Computed values

LaCeCd2As2O2 (space group P4mm) by r2SCAN → magnetization 0.071 T
C2H2Cl2Cu2N3 (space group Pnna) by HSE06 → theoretical E_gap 1.64 eV
AgAsO3 (space group R-3) by r2SCAN → As–O nearest-neighbor distance 1.83 Å, Ag–O nearest-neighbor distance 2.38 Å
IrIn (space group C2/m) by r2SCAN → Ir 5d PDOS per atom integrated over occupied states 8.1, iridium 5d band centre (filled states only, Fermi level at zero) -2.52 eV, In 5s PDOS per atom integrated over occupied states 1.1, indium 5s band centre (filled states only, Fermi level at zero) -6.41 eV, In 5p PDOS per atom integrated over occupied states 2.0, indium 5p band centre (filled states only, Fermi level at zero) -3.96 eV
TlCdMnCl5 (space group C2/c) by r2SCAN+U+rVV10 → m_h at 10° to the (100) plane normal 1.4 m_0, valence-band hole effective mass at an angle of 10° to c 12 m_0, hole mass along the b-axis 24 m_0
YCuAuGa2 (space group P4/nmm) by r2SCAN → incompressibility 107 GPa
Tl2CeP2S7 (space group P21/c) by r2SCAN+rVV10 → magnetization 0.039 T
Sc6GaP2 (space group Immm) by r2SCAN → Sc 3d PDOS per atom integrated over occupied states 1.9, scandium 3d band centre (filled states only, Fermi level at zero) -1.64 eV, Ga 4s PDOS per atom integrated over occupied states 1.3, gallium 4s band centre (filled states only, Fermi level at zero) -6.53 eV, Ga 4p PDOS per atom integrated over occupied states 2.8, gallium 4p band centre (filled states only, Fermi level at zero) -2.20 eV
BaMo6Se6 (space group P-6) by r2SCAN → Fermi-level DOS projected onto Ba 5d orbitals (per eV per Ba atom) 0.032, Fermi-level DOS projected onto Mo 4d orbitals (per eV per Mo atom) 0.066, Fermi-level DOS projected onto Se 4p orbitals (per eV per Se atom) 0.011
IrSF (space group P3m1) by r2SCAN + spin-orbit coupling → E_g (r2SCAN+SOC) 1.19 eV
NaCuPd2F8 (space group P-1) by r2SCAN shifted to the HSE06 gap → long-wavelength refractive index 2.50, electronic dielectric constant 6.24, index of refraction at 589 nm 1.73, optical anisotropy Δn in the long-wavelength limit 1.147, double refraction for 589 nm light 0.888, direct-transition absorption onset at α = 1 × 10⁴ cm⁻¹ 1.02 eV
YCu3Ni4O12 (space group Im-3) by r2SCAN+U → real relative permittivity (n² − k²) at 633 nm 2.6, dielectric loss factor ε″ at 633 nm wavelength 7.2
Tl3Pu2Br8 (space group C2/m) by r2SCAN+U → ⟨V_Bader⟩(Tl) 33.3 Å^3, ⟨V_Bader⟩(Pu) 23.8 Å^3, ⟨V_Bader⟩(Br) 41.6 Å^3
C3H12GaP (space group P21/m) by r2SCAN + spin-orbit coupling → spin-orbit-induced spin splitting in the valence band 0.00 meV, valence-band linear Rashba/Dresselhaus spin-splitting coefficient 0.00 eV Å, magnitude of the conduction-band spin splitting 0.00 meV, spin-splitting coefficient α for conduction electrons 0.00 eV Å
Cu2PdF8 (space group P21/c) by r2SCAN+U → magnetization M 0.00 μB per atom
La2PbAt2 (space group P-3m1) by r2SCAN+rVV10 → electron effective mass in the ab plane 0.30 m_0, electron effective mass along [001] 0.91 m_0
Ti3MnCo2 (space group P4/mmm) by r2SCAN → cell volume per atom 13.2 Å3/atom
HfIrCuSn (space group F-43m) by r2SCAN → band gap pressure coefficient 5.5 meV/GPa, theoretical dE_g/d ln V -1.00 eV, theoretical slope of the minimum direct gap vs. ln(V/V_0) -2.71 eV, B 181 GPa
CsTl2CdCl5 (space group I4/mcm) by r2SCAN+rVV10 → Cs 5p PDOS per atom integrated over occupied states 6.0, centre of gravity of the occupied Cs 5p states with respect to the top of the valence band -6.64 eV, Tl 6s PDOS per atom integrated over occupied states 1.9, centre of gravity of the occupied Tl 6s states with respect to the top of the valence band -3.16 eV, Tl 6p PDOS per atom integrated over occupied states 0.8, Cd 4d PDOS per atom integrated over occupied states 10
CaNi2O4 (space group I41/amd) by r2SCAN+U → effective density of states in the valence band at room temperature 2.5e+19 cm⁻³, splitting between the top valence band and the next same-spin band 0.22 eV, energy separation between the spin-up and spin-down valence-band maxima 0.69 eV
Ba5Ta2O10 (space group Cmc21) by r2SCAN shifted to the HSE06 gap → real part of the refractive index for E ∥ a at 589 nm 1.99, RI at 589 nm (along b) 2.01, refractive index at 589 nm for light polarized along c 2.01
AgPdF4 (space group I4/mcm) by r2SCAN → free-carrier plasma energy without interband screening 0.73 eV, minimum unscreened plasma energy over polarizations 0.60 eV, lowest volume plasmon energy E_p 2.78 eV, width of the transparent region above the plasmon frequency 0.00 eV, α_s (opaque sample) 79 %, visible light transmission (VLT) through a 10 nm film 64 %
Ti3NbSb (space group P-1) by r2SCAN → elastic constant C45 -1.3 GPa, elastic constant C46 8.5 GPa, elastic constant C56 7.7 GPa
CaLa5Zn6 (space group Cmmm) by r2SCAN → Drude plasma frequency 3.06 eV, root mean square (RMS) electron velocity on the Fermi surface 3.20 ×10⁵ m/s, ρ_0λ product 19.1 ×10⁻¹⁶ Ω m², smallest intraband plasma frequency 3.02 eV, ħω_p (max) 3.09 eV, product of resistivity and electron mean free path along the most favourable axis 18.6 ×10⁻¹⁶ Ω m²